Calculations on a 2D form of CdO₄Pb₃ in P4mm (1-layer) with PBE0@PBE (remark: doubtful) yield an E_vac − E_CBM of 2.07 eV.